Relaxed structures from a DFT study of B substituting for Si at the Σ5 (310)[001] symmetric tilt grain boundary in diamond-cubic Si

They can include metastable forms and reference structures, such as a clean host or a free molecule. Learned potentials proposed many of the starting structures, and made any amorphous part.

A periodic cell (BSi143, net moment 0.3 μB), relaxed in r2SCAN:
144
Lattice="5.4442 8.6081 0 -5.4442 8.6081 0 0 0 31.271" pbc="T T T"
Si -0.736 3.435 0.414
Si -0.72 12.054 0.408
Si -2.531 10.5 0.924
Si -1.749 5.483 1.017
Si 2.906 10.485 0.952
Si -1.74 14.093 1.009
Si -0.311 7.259 1.715
Si -0.311 15.873 1.719
Si 1.072 3.038 1.911
Si 1.076 11.657 1.925
Si 3.825 9.04 2.617
Si -1.621 9.054 2.578
Si 2.348 4.79 2.767
Si 2.348 13.414 2.796
Si 1.022 6.542 3.536
Si -0.249 2.101 3.599
Si -0.255 10.706 3.595
Si 0.996 15.158 3.56
Si -3.01 8.246 4.347
Si -1.627 3.879 4.412
Si 2.459 8.19 4.4
Si -1.664 12.464 4.401
Si -0.251 5.618 5.284
Si -4.367 9.91 5.336
Si 1.099 9.888 5.303
Si -0.362 14.249 5.27
Si -1.661 7.334 6.083
Si 2.454 11.633 6.124
Si -3.01 11.673 6.165
Si 3.62 7.23 6.282
Si 1.05 13.36 6.933
Si 1.221 4.945 7.039
Si -0.229 8.979 7.008
Si 5.116 8.973 6.981
Si -3.018 6.457 7.817
B 2.433 6.457 7.818
Si -1.608 10.743 7.815
Si 3.836 10.777 7.819
Si -0.23 3.934 8.626
Si 1.22 7.968 8.595
Si -4.394 8.16 8.701
Si -0.328 12.549 8.654
Si -1.824 14.29 9.352
Si 2.434 9.849 9.47
Si -2.99 9.888 9.51
Si -1.662 5.578 9.551
Si 1.099 3.025 10.33
Si 1.076 11.611 10.298
Si -0.252 7.296 10.351
Si -0.363 15.881 10.365
Si 2.458 4.723 11.235
Si -1.628 9.034 11.222
Si 3.779 9.057 11.233
Si 2.433 13.276 11.288
Si -0.255 2.208 12.039
Si -0.25 10.813 12.036
Si 1.022 6.371 12.098
Si 0.995 14.971 12.074
Si -3.097 8.107 12.839
Si 2.347 8.123 12.868
Si -1.62 12.481 13.017
Si -1.622 3.859 13.056
Si -4.369 9.864 13.709
Si 1.071 9.875 13.724
Si -0.312 5.654 13.92
Si -0.312 14.256 13.916
Si -1.749 7.43 14.618
Si 3.704 7.428 14.626
Si -2.539 11.036 14.683
Si 2.913 11.021 14.71
Si -0.736 9.478 15.221
Si 4.724 9.467 15.227
Si 0.721 5.176 16.003
Si 0.723 13.78 16
Si -2.917 6.728 16.524
Si 2.529 6.728 16.527
Si 1.738 3.133 16.593
Si 1.734 11.737 16.604
Si 0.309 1.356 17.309
Si 0.299 9.962 17.308
Si -1.076 5.579 17.51
Si -1.073 14.187 17.51
Si -3.83 8.175 18.18
Si 1.611 8.176 18.178
Si -2.353 3.828 18.364
Si -2.353 12.435 18.359
Si -1.027 2.082 19.131
Si -1.03 10.69 19.133
Si 0.25 6.521 19.195
Si 0.251 15.13 19.195
Si -2.441 8.996 19.946
Si 3.003 8.997 19.943
Si 1.652 4.758 19.991
Si 1.652 13.367 19.995
Si 0.31 3.002 20.843
Si 0.309 11.611 20.843
Si -1.101 7.325 20.919
Si 4.342 7.325 20.916
Si -2.447 5.585 21.745
Si 2.997 5.584 21.743
Si -3.775 9.893 21.706
Si 1.67 9.894 21.705
Si -1.064 3.856 22.565
Si -5.163 8.201 22.605
Si 0.283 8.201 22.606
Si -1.065 12.464 22.565
Si -3.814 6.457 23.453
Si 1.631 6.457 23.453
Si -2.422 10.76 23.453
Si 3.022 10.761 23.453
Si 0.283 4.712 24.299
Si -1.063 9.057 24.341
Si 4.38 9.057 24.341
Si 0.281 13.32 24.3
Si 1.67 3.019 25.201
Si -2.447 7.329 25.16
Si 2.997 7.329 25.163
Si 1.669 11.628 25.2
Si -1.101 5.588 25.987
Si -1.102 14.196 25.989
Si 0.31 1.302 26.063
Si 0.31 9.911 26.063
Si -3.792 8.154 26.911
Si 1.652 8.155 26.914
Si -2.441 3.917 26.959
Si -2.442 12.524 26.962
Si 0.25 6.392 27.71
Si 0.252 14.999 27.711
Si -1.03 2.223 27.773
Si -1.027 10.83 27.775
Si -2.353 9.085 28.541
Si 3.091 9.086 28.547
Si 1.611 4.737 28.727
Si 1.615 13.346 28.726
Si -1.076 7.334 29.395
Si 4.371 7.334 29.396
Si 0.299 2.951 29.597
Si 0.31 11.557 29.597
Si -3.71 9.784 30.301
Si 1.738 9.78 30.313
Si -2.917 6.185 30.381
Si 2.529 6.185 30.378
Si -4.721 7.741 30.905
Si 0.721 7.737 30.902

A periodic cell (BSi143), relaxed in r2SCAN:
144
Lattice="5.4442 8.6081 0 -5.4442 8.6081 0 0 0 31.271" pbc="T T T"
Si -0.73 3.441 0.41
Si -0.718 12.056 0.415
Si -2.53 10.501 0.931
Si 2.9 10.505 0.943
Si -1.741 5.486 1.013
Si -1.737 14.095 1.011
Si -0.309 7.248 1.749
Si -0.307 15.876 1.712
Si 1.069 3.038 1.915
Si 1.068 11.668 1.946
Si -1.619 9.055 2.587
Si 3.822 9.055 2.583
Si 2.347 4.794 2.765
Si 2.375 13.413 2.796
Si 1.025 15.164 3.538
Si -0.25 2.092 3.603
Si 1 6.501 3.591
Si -0.283 10.724 3.617
Si 2.431 8.212 4.329
Si -1.608 3.89 4.429
Si -2.988 8.239 4.362
Si -1.719 12.473 4.44
Si -0.328 14.226 5.22
Si -4.341 9.937 5.342
Si 1.086 9.894 5.305
Si -0.159 5.517 5.422
Si -1.633 7.286 6.082
Si 3.709 7.293 6.109
Si 2.453 11.629 6.116
Si -3.168 11.824 6.213
B 1.042 4.761 6.941
Si 1.049 13.364 6.931
Si -0.315 9.033 6.976
Si 5.131 8.996 6.968
Si 2.259 6.264 7.708
Si -3.013 6.453 7.809
Si -1.701 10.803 7.782
Si 3.853 10.808 7.813
Si -0.129 3.982 8.458
Si -0.3 12.495 8.649
Si 1.069 8.122 8.653
Si -4.396 8.158 8.692
Si -1.625 5.554 9.501
Si -3.003 9.889 9.506
Si 2.467 9.868 9.473
Si -1.737 14.189 9.494
Si 1.076 3.046 10.272
Si 1.097 11.602 10.313
Si -0.303 7.296 10.386
Si -0.341 15.884 10.375
Si -1.657 9.047 11.242
Si 3.785 9.05 11.239
Si 2.441 4.673 11.288
Si 2.464 13.276 11.259
Si -0.256 2.219 12.006
Si -0.249 10.807 12.04
Si 1.024 6.374 12.101
Si 1.023 14.968 12.073
Si -3.105 8.116 12.858
Si 2.35 8.12 12.87
Si -1.619 3.858 13.047
Si -1.614 12.467 13.052
Si -4.375 9.884 13.698
Si 1.071 9.869 13.728
Si -0.313 5.651 13.918
Si -0.298 14.254 13.913
Si -1.748 7.428 14.623
Si 3.716 7.429 14.623
Si -2.535 11.023 14.701
Si 2.911 11.024 14.704
Si -0.731 9.47 15.231
Si 4.723 9.478 15.219
Si 0.726 5.177 16.002
Si 0.728 13.781 16.003
Si -2.913 6.727 16.53
Si 2.536 6.729 16.524
Si 1.738 3.132 16.6
Si 1.738 11.738 16.604
Si 0.309 1.356 17.307
Si 0.306 9.961 17.313
Si -1.07 5.579 17.512
Si -1.07 14.186 17.511
Si -3.828 8.177 18.181
Si 1.619 8.175 18.18
Si -2.349 3.827 18.365
Si -2.349 12.435 18.363
Si -1.023 2.082 19.133
Si -1.024 10.69 19.136
Si 0.256 6.521 19.197
Si 0.255 15.13 19.197
Si -2.438 8.997 19.948
Si 3.008 8.997 19.947
Si 1.657 4.758 19.996
Si 1.657 13.367 19.996
Si 0.314 3.002 20.845
Si 0.314 11.611 20.846
Si -1.096 7.326 20.92
Si 4.347 7.325 20.919
Si -2.442 5.585 21.747
Si 3.001 5.585 21.747
Si -3.77 9.894 21.709
Si 1.675 9.894 21.708
Si -1.059 3.857 22.568
Si -5.158 8.202 22.608
Si 0.287 8.203 22.609
Si -1.06 12.465 22.568
Si -3.809 6.457 23.455
Si 1.635 6.458 23.457
Si -2.418 10.762 23.456
Si 3.027 10.761 23.456
Si 0.287 4.714 24.304
Si -1.059 9.059 24.344
Si 4.385 9.057 24.344
Si 0.286 13.321 24.302
Si 1.673 3.021 25.204
Si -2.443 7.33 25.164
Si 3.001 7.33 25.166
Si 1.674 11.63 25.202
Si -1.097 5.591 25.994
Si -1.098 14.197 25.991
Si 0.314 1.303 26.067
Si 0.314 9.913 26.066
Si -3.787 8.155 26.916
Si 1.655 8.158 26.917
Si -2.438 3.919 26.962
Si -2.438 12.526 26.964
Si 0.254 6.396 27.718
Si 0.255 15.001 27.713
Si -1.027 2.224 27.776
Si -1.024 10.833 27.777
Si -2.346 9.085 28.547
Si 3.092 9.09 28.552
Si 1.616 4.74 28.73
Si 1.617 13.346 28.729
Si -1.068 7.336 29.409
Si 4.373 7.337 29.396
Si 0.305 2.953 29.597
Si 0.308 11.559 29.601
Si -3.705 9.787 30.303
Si 1.732 9.78 30.316
Si -2.914 6.187 30.383
Si 2.534 6.186 30.382
Si -4.717 7.744 30.902
Si 0.727 7.733 30.928

A periodic cell (BSi143), relaxed in r2SCAN:
144
Lattice="5.4442 8.6081 0 -5.4442 8.6081 0 0 0 31.271" pbc="T T T"
Si -0.73 3.444 0.404
Si -0.72 12.043 0.416
Si -2.533 10.497 0.931
Si 2.91 10.499 0.934
Si -1.747 5.486 1.011
Si -1.728 14.092 1.011
Si -0.312 7.263 1.717
Si -0.298 15.876 1.722
Si 1.071 3.044 1.907
Si 1.07 11.637 1.937
Si -1.619 9.055 2.588
Si 3.83 9.055 2.583
Si 2.351 4.794 2.765
Si 2.34 13.406 2.777
Si 1.025 6.54 3.534
Si -0.249 2.107 3.595
Si -0.255 10.695 3.63
Si 1.024 15.161 3.561
Si 2.441 8.241 4.348
Si -1.656 3.866 4.393
Si -2.979 8.246 4.376
Si -1.658 12.471 4.396
Si -0.303 5.618 5.25
Si -4.347 9.918 5.321
Si -0.34 14.246 5.26
Si 1.076 9.867 5.363
Si 3.707 7.332 6.141
Si -1.625 7.359 6.134
Si 2.442 11.634 6.129
Si -2.976 11.654 6.162
Si 1.048 13.363 6.942
Si 1.069 4.79 6.981
Si 5.144 9.027 6.987
Si -0.129 8.932 7.178
Si -3.013 6.462 7.826
Si -1.591 10.712 7.822
Si 2.259 6.649 7.928
Si 3.743 10.717 7.852
Si -0.315 3.881 8.659
B 1.042 8.15 8.693
Si -4.396 8.156 8.704
Si -0.313 12.526 8.667
Si 2.275 9.697 9.421
Si -2.992 9.893 9.519
Si -1.736 14.227 9.526
Si -1.634 5.626 9.553
Si -0.159 7.397 10.213
Si 1.085 3.018 10.329
Si 1.102 11.583 10.292
Si -0.329 15.904 10.415
Si -1.608 9.022 11.205
Si 3.724 9.047 11.194
Si 2.43 4.702 11.305
Si 2.455 13.282 11.273
Si -0.284 2.19 12.018
Si 0.999 6.411 12.043
Si -0.251 10.822 12.032
Si 1.024 14.965 12.097
Si -3.07 8.108 12.838
Si 2.346 8.119 12.869
Si -1.619 3.857 13.048
Si -1.623 12.466 13.051
Si -4.377 9.853 13.689
Si 1.068 9.875 13.719
Si -0.31 5.665 13.886
Si -0.307 14.253 13.922
Si -1.741 7.427 14.621
Si 3.708 7.426 14.623
Si -2.545 11.015 14.692
Si 2.914 11.02 14.703
Si -0.731 9.472 15.225
Si 4.726 9.466 15.22
Si 0.727 5.18 15.978
Si 0.727 13.777 16.004
Si -2.914 6.726 16.522
Si 2.534 6.726 16.523
Si 1.732 3.133 16.59
Si 1.739 11.733 16.602
Si 0.308 1.353 17.304
Si 0.305 9.959 17.308
Si -1.068 5.576 17.496
Si -1.072 14.183 17.509
Si -3.827 8.175 18.176
Si 1.616 8.173 18.176
Si -2.346 3.827 18.358
Si -2.352 12.431 18.354
Si -1.024 2.08 19.128
Si -1.027 10.688 19.13
Si 0.255 6.516 19.187
Si 0.255 15.128 19.192
Si -2.437 8.993 19.943
Si 3.007 8.994 19.942
Si 1.655 4.755 19.988
Si 1.658 13.366 19.99
Si 0.314 2.999 20.839
Si 0.314 11.61 20.839
Si -1.096 7.321 20.912
Si 4.347 7.324 20.915
Si -2.442 5.582 21.742
Si 3.001 5.582 21.74
Si -3.77 9.891 21.703
Si 1.673 9.892 21.702
Si -1.059 3.854 22.562
Si -5.158 8.199 22.603
Si 0.287 8.199 22.601
Si -1.059 12.463 22.562
Si 1.635 6.455 23.449
Si 3.026 10.759 23.45
Si -3.809 6.455 23.45
Si -2.417 10.759 23.45
Si 0.287 4.71 24.297
Si -1.059 9.056 24.338
Si 4.385 9.056 24.338
Si 0.287 13.319 24.297
Si 1.675 3.019 25.198
Si -2.442 7.328 25.159
Si 3.001 7.327 25.159
Si 1.674 11.627 25.197
Si -1.096 5.587 25.986
Si -1.097 14.196 25.986
Si 0.314 1.302 26.06
Si 0.315 9.91 26.061
Si -3.788 8.154 26.91
Si 1.657 8.155 26.91
Si -2.437 3.916 26.958
Si -2.436 12.524 26.959
Si 0.256 6.392 27.709
Si 0.255 15 27.709
Si -1.024 2.223 27.77
Si -1.023 10.831 27.773
Si -2.348 9.086 28.541
Si 3.096 9.086 28.543
Si 1.619 4.738 28.726
Si 1.617 13.345 28.725
Si -1.07 7.334 29.394
Si 4.375 7.335 29.395
Si 0.307 2.952 29.593
Si 0.309 11.558 29.599
Si -3.706 9.784 30.302
Si 1.739 9.781 30.305
Si -2.912 6.187 30.376
Si 2.536 6.184 30.381
Si -4.716 7.74 30.903
Si 0.727 7.737 30.904

A periodic cell (BSi143), relaxed in r2SCAN:
144
Lattice="5.4442 8.6081 0 -5.4442 8.6081 0 0 0 31.271" pbc="T T T"
Si -0.728 3.44 0.403
Si -0.729 12.048 0.406
Si -2.541 10.499 0.933
Si 2.913 10.496 0.932
Si -1.74 5.482 1.007
Si -1.74 14.094 1.009
Si -0.312 7.264 1.708
Si -0.308 15.865 1.736
Si 1.061 3.044 1.919
Si 1.07 11.646 1.913
Si -1.62 9.053 2.581
Si 3.838 9.063 2.595
Si 2.346 4.793 2.766
Si 2.348 13.4 2.768
Si 1.02 6.543 3.528
Si -0.254 2.123 3.627
Si -0.256 10.708 3.599
Si 1.02 15.129 3.567
Si -3.006 8.232 4.346
Si 2.441 8.236 4.343
Si -1.684 3.881 4.424
Si -1.659 12.476 4.396
Si -0.315 5.641 5.246
Si -4.322 9.918 5.332
Si 1.09 9.897 5.321
Si -0.296 14.194 5.297
Si -1.696 7.346 6.12
Si 3.77 7.322 6.088
Si -2.942 11.645 6.181
Si 2.394 11.672 6.172
Si 1.071 4.762 6.938
Si 5.166 9.022 6.988
Si -0.296 9.064 7.028
Si 0.903 13.27 7.138
Si -3.068 6.418 7.825
Si 3.794 10.759 7.819
Si 2.477 6.425 7.853
Si -1.477 10.954 7.918
Si -0.281 3.9 8.661
Si 1.082 8.14 8.702
Si -4.359 8.178 8.705
B -0.272 12.511 8.666
Si -1.511 14.005 9.445
Si -2.94 9.931 9.487
Si 2.391 9.943 9.518
Si -1.69 5.582 9.554
Si 0.928 11.717 10.147
Si 1.107 3.013 10.333
Si -0.308 7.302 10.412
Si -0.326 15.877 10.368
Si 2.497 4.69 11.249
Si 3.761 9.042 11.216
Si -1.656 9.062 11.252
Si 2.38 13.267 11.26
Si -0.26 2.19 12.03
Si -0.24 10.85 11.992
Si 1.049 6.361 12.084
Si 1.011 14.992 12.094
Si -3.097 8.125 12.872
Si 2.345 8.128 12.868
Si -1.646 3.845 13.02
Si -1.622 12.464 13.046
Si -4.383 9.872 13.724
Si 1.068 9.894 13.688
Si -0.308 5.63 13.893
Si -0.314 14.26 13.917
Si -1.727 7.423 14.616
Si 3.701 7.431 14.626
Si -2.538 11.023 14.701
Si 2.908 11.024 14.698
Si -0.722 9.476 15.207
Si 4.712 9.473 15.233
Si 0.718 5.163 15.99
Si 0.725 13.784 15.998
Si -2.908 6.726 16.52
Si 2.524 6.721 16.52
Si 1.735 3.126 16.602
Si 1.734 11.739 16.596
Si 0.306 1.351 17.313
Si 0.306 9.96 17.298
Si -1.072 5.572 17.506
Si -1.075 14.184 17.506
Si -3.827 8.171 18.175
Si 1.613 8.172 18.173
Si -2.352 3.823 18.359
Si -2.351 12.433 18.36
Si -1.028 2.079 19.133
Si -1.025 10.685 19.125
Si 0.253 6.517 19.19
Si 0.253 15.126 19.191
Si -2.439 8.993 19.941
Si 3.003 8.991 19.941
Si 1.654 4.755 19.991
Si 1.653 13.363 19.99
Si 0.312 3 20.841
Si 0.312 11.606 20.838
Si -1.099 7.321 20.913
Si 4.346 7.322 20.914
Si -2.446 5.581 21.741
Si 3 5.581 21.741
Si -3.772 9.89 21.702
Si 1.671 9.889 21.702
Si -1.062 3.853 22.563
Si -5.16 8.198 22.602
Si 0.284 8.197 22.602
Si -1.061 12.46 22.561
Si -3.811 6.454 23.45
Si -2.419 10.757 23.45
Si 3.024 10.757 23.45
Si 1.633 6.454 23.45
Si 0.285 4.709 24.297
Si -1.061 9.054 24.338
Si 4.383 9.054 24.337
Si 0.285 13.317 24.297
Si 1.673 3.017 25.197
Si -2.445 7.326 25.159
Si 2.999 7.326 25.159
Si 1.672 11.625 25.197
Si -1.099 5.585 25.985
Si -1.099 14.194 25.987
Si 0.312 1.3 26.059
Si 0.312 9.907 26.061
Si -3.79 8.153 26.91
Si 1.655 8.152 26.911
Si -2.44 3.914 26.957
Si -2.439 12.522 26.957
Si 0.253 6.389 27.708
Si 0.253 14.999 27.71
Si -1.026 2.221 27.769
Si -1.026 10.828 27.771
Si -2.353 9.084 28.543
Si 3.095 9.083 28.542
Si 1.616 4.735 28.724
Si 1.615 13.344 28.724
Si -1.074 7.332 29.391
Si 4.374 7.333 29.399
Si 0.306 2.947 29.592
Si 0.306 11.556 29.594
Si -3.711 9.778 30.305
Si 1.738 9.78 30.304
Si -2.914 6.183 30.377
Si 2.53 6.184 30.377
Si -4.719 7.733 30.914
Si 0.724 7.737 30.898

A periodic cell (BSi143), relaxed in r2SCAN:
144
Lattice="5.4442 8.6081 0 -5.4442 8.6081 0 0 0 31.271" pbc="T T T"
Si -0.732 3.442 0.402
Si -0.722 12.047 0.428
Si -2.538 10.5 0.934
Si 2.907 10.499 0.937
Si -1.743 5.484 1.009
Si -1.727 14.1 1.019
Si -0.314 7.263 1.718
Si -0.308 15.892 1.742
Si 1.061 3.042 1.911
Si 1.068 11.628 1.947
Si -1.622 9.059 2.588
Si 3.798 9.07 2.615
Si 2.347 4.789 2.763
Si 2.345 13.395 2.767
Si 1.011 6.531 3.541
Si -0.26 2.117 3.605
Si -0.24 10.672 3.643
Si 1.049 15.162 3.551
Si -1.684 3.872 4.419
Si -2.946 8.224 4.387
Si 2.381 8.254 4.375
Si -1.657 12.46 4.383
Si -0.307 14.22 5.222
Si -0.325 5.645 5.266
Si -4.338 9.901 5.302
Si 0.928 9.804 5.488
Si 3.754 7.331 6.081
Si -2.939 11.59 6.147
Si 2.391 11.578 6.117
Si -1.512 7.517 6.19
Si 1.084 4.735 6.93
Si 1.081 13.381 6.932
B -0.271 9.009 6.968
Si 5.164 9.013 6.974
Si -1.477 10.566 7.716
Si -2.967 6.487 7.781
Si 2.377 6.494 7.809
Si 3.794 10.762 7.816
Si 0.903 8.25 8.497
Si -0.278 3.889 8.646
Si -0.295 12.455 8.606
Si -4.373 8.15 8.697
Si -1.675 5.59 9.547
Si 2.395 9.846 9.462
Si -2.942 9.874 9.453
Si -1.696 14.173 9.515
Si 1.122 2.993 10.302
Si -0.295 7.325 10.337
Si 1.09 11.622 10.313
Si -0.315 15.877 10.388
Si -1.659 9.043 11.239
Si 3.761 9.03 11.21
Si 2.439 4.679 11.288
Si 2.441 13.283 11.292
Si -0.254 2.18 12.007
Si -0.256 10.81 12.035
Si 1.02 6.39 12.067
Si 1.02 14.976 12.107
Si -3.098 8.118 12.868
Si 2.348 8.119 12.867
Si -1.606 3.848 13.04
Si -1.62 12.466 13.053
Si -4.383 9.867 13.715
Si 1.07 9.873 13.721
Si -0.308 5.654 13.899
Si -0.312 14.255 13.926
Si -1.74 7.425 14.625
Si 3.704 7.429 14.628
Si -2.541 11.02 14.701
Si 2.913 11.023 14.702
Si -0.729 9.471 15.229
Si 4.716 9.472 15.232
Si 0.725 5.179 15.991
Si 0.724 13.782 16.008
Si -2.914 6.728 16.529
Si 2.53 6.729 16.528
Si 1.734 3.134 16.6
Si 1.739 11.739 16.602
Si 0.306 1.356 17.313
Si 0.306 9.964 17.311
Si -1.07 5.579 17.507
Si -1.074 14.188 17.514
Si -3.828 8.177 18.182
Si 1.615 8.177 18.182
Si -2.349 3.829 18.363
Si -2.353 12.436 18.363
Si -1.026 2.084 19.136
Si -1.026 10.692 19.134
Si 0.253 6.521 19.195
Si 0.253 15.132 19.198
Si -2.439 8.998 19.948
Si 3.005 8.998 19.948
Si 1.654 4.76 19.996
Si 1.655 13.368 19.995
Si 0.312 3.004 20.846
Si 0.312 11.614 20.845
Si -1.099 7.326 20.919
Si 4.345 7.327 20.92
Si -2.445 5.587 21.747
Si 2.999 5.587 21.746
Si -3.772 9.896 21.709
Si 1.672 9.896 21.708
Si -1.062 3.859 22.568
Si -5.159 8.204 22.608
Si 0.284 8.204 22.608
Si -1.061 12.467 22.567
Si -3.811 6.46 23.455
Si 1.633 6.459 23.456
Si -2.419 10.764 23.456
Si 3.024 10.764 23.456
Si 0.285 4.715 24.303
Si -1.061 9.061 24.344
Si 4.382 9.06 24.343
Si 0.284 13.324 24.303
Si 1.673 3.023 25.203
Si -2.445 7.332 25.164
Si 2.998 7.332 25.165
Si 1.671 11.632 25.203
Si -1.099 5.592 25.992
Si -1.099 14.201 25.992
Si 0.312 1.306 26.064
Si 0.312 9.916 26.068
Si -3.79 8.158 26.914
Si 1.653 8.159 26.916
Si -2.441 3.922 26.964
Si -2.439 12.529 26.964
Si 0.253 6.396 27.715
Si 0.252 15.005 27.715
Si -1.028 2.227 27.773
Si -1.025 10.837 27.78
Si -2.35 9.089 28.545
Si 3.092 9.091 28.547
Si 1.617 4.743 28.73
Si 1.613 13.35 28.732
Si -1.074 7.338 29.4
Si 4.372 7.342 29.4
Si 0.306 2.955 29.593
Si 0.306 11.563 29.607
Si -3.709 9.788 30.304
Si 1.734 9.783 30.309
Si -2.92 6.194 30.385
Si 2.537 6.188 30.386
Si 0.725 7.738 30.908
Si -4.726 7.751 30.916

A periodic cell (BSi143, net moment 0.3 μB), relaxed in r2SCAN:
144
Lattice="5.4442 8.6081 0 -5.4442 8.6081 0 0 0 31.271" pbc="T T T"
Si -0.724 3.441 0.404
Si -0.724 12.051 0.407
Si -2.531 10.497 0.929
Si 2.917 10.498 0.937
Si -1.736 5.485 1.003
Si -1.74 14.088 1.03
Si -0.308 7.262 1.714
Si -0.318 15.88 1.725
Si 1.073 3.042 1.913
Si 1.074 11.648 1.913
Si -1.615 9.054 2.584
Si 3.829 9.072 2.615
Si 2.354 4.774 2.799
Si 2.353 13.401 2.763
Si 1.025 6.536 3.534
Si 1.023 15.147 3.53
Si -0.226 2.118 3.623
Si -0.25 10.713 3.598
Si -2.998 8.225 4.349
Si -1.652 3.881 4.401
Si 2.414 8.245 4.363
Si -1.671 12.437 4.447
Si -0.313 14.215 5.229
Si -0.289 5.629 5.261
Si -4.298 9.927 5.342
Si 1.038 9.899 5.357
Si 3.763 7.329 6.088
Si -1.664 7.367 6.126
Si 2.432 11.641 6.123
Si -2.84 11.54 6.313
Si 1.108 4.705 6.935
Si 5.173 9.018 6.977
Si 1 13.324 6.967
Si -0.447 9.213 7.079
Si -3.05 6.439 7.816
Si 2.394 6.475 7.819
B -1.652 10.76 7.817
Si 3.804 10.76 7.817
Si -0.448 12.309 8.556
Si -0.271 3.896 8.658
Si -4.337 8.207 8.699
Si 1 8.196 8.667
Si -2.841 9.982 9.322
Si -1.681 5.584 9.546
Si 2.432 9.881 9.512
Si -1.664 14.153 9.508
Si 1.145 2.985 10.292
Si 1.038 11.621 10.277
Si -0.314 7.307 10.406
Si -0.29 15.893 10.373
Si 3.792 9.031 11.234
Si -1.672 9.084 11.187
Si 2.446 4.688 11.286
Si 2.413 13.276 11.271
Si -0.226 2.187 12.011
Si -0.25 10.809 12.037
Si 1.022 6.374 12.104
Si 1.024 14.985 12.101
Si -3.091 8.139 12.836
Si 2.353 8.12 12.872
Si -1.616 3.841 13.02
Si -1.615 12.467 13.05
Si -4.372 9.871 13.722
Si 1.073 9.873 13.722
Si -0.318 5.641 13.91
Si -0.309 14.259 13.921
Si -1.741 7.433 14.604
Si 3.707 7.428 14.631
Si -2.532 11.024 14.706
Si 2.917 11.023 14.697
Si -0.724 9.47 15.228
Si 4.72 9.472 15.231
Si 0.72 5.171 15.997
Si 0.725 13.783 16.002
Si -2.915 6.734 16.514
Si 2.528 6.725 16.527
Si 1.736 3.131 16.602
Si 1.74 11.74 16.596
Si 0.306 1.356 17.313
Si 0.309 9.963 17.31
Si -1.076 5.584 17.505
Si -1.073 14.185 17.51
Si -3.828 8.175 18.177
Si 1.616 8.175 18.18
Si -2.351 3.831 18.36
Si -2.351 12.435 18.364
Si -1.028 2.085 19.133
Si -1.025 10.69 19.132
Si 0.251 6.522 19.193
Si 0.253 15.13 19.194
Si -2.439 8.996 19.944
Si 3.005 8.998 19.945
Si 1.653 4.759 19.993
Si 1.653 13.367 19.993
Si 0.311 3.003 20.844
Si 0.312 11.611 20.843
Si -1.1 7.325 20.917
Si 4.346 7.326 20.917
Si -2.446 5.584 21.744
Si 2.998 5.586 21.743
Si -3.773 9.893 21.705
Si 1.671 9.893 21.706
Si -1.063 3.856 22.565
Si -5.16 8.201 22.606
Si 0.284 8.201 22.606
Si -1.063 12.465 22.564
Si -3.812 6.456 23.453
Si 1.632 6.457 23.453
Si -2.42 10.76 23.453
Si 3.024 10.761 23.453
Si 0.285 4.712 24.3
Si -1.063 9.056 24.341
Si 4.382 9.057 24.34
Si 0.284 13.32 24.3
Si 1.672 3.02 25.201
Si -2.446 7.327 25.162
Si 2.998 7.329 25.162
Si 1.671 11.628 25.2
Si -1.099 5.587 25.989
Si -1.1 14.196 25.988
Si 0.312 1.302 26.062
Si 0.312 9.91 26.062
Si -3.791 8.154 26.912
Si 1.653 8.155 26.913
Si -2.439 3.916 26.96
Si -2.439 12.525 26.961
Si 0.253 6.391 27.712
Si 0.251 14.999 27.712
Si -1.027 2.22 27.772
Si -1.025 10.831 27.773
Si -2.351 9.086 28.542
Si 3.093 9.082 28.546
Si 1.616 4.738 28.729
Si 1.616 13.346 28.726
Si -1.073 7.336 29.395
Si 4.369 7.33 29.401
Si 0.307 2.949 29.592
Si 0.309 11.558 29.596
Si -3.708 9.782 30.303
Si 1.741 9.781 30.309
Si -2.916 6.188 30.379
Si 2.53 6.179 30.392
Si -4.725 7.742 30.908
Si 0.726 7.738 30.903
